DFT results

Task: estimate the r²SCAN result for monoclinic O₂₀RuTiV₄W₂ in No. 6.
Answer: average distance d_avg from Ru to the 4 nearest atoms 1.801 angstrom and average distance d_avg from Ti to the 4 nearest atoms 1.807 angstrom